First-principles data

According to HSE06+D3(BJ), Ti2ZrSnS8 [Cm, #8] (remark: doubtful: the cell and its end members may not have kept one structure) has an alloy formation enthalpy from the P3m1 parent compounds TiSnS4 and TiZrS4 of 34.32 meV/atom.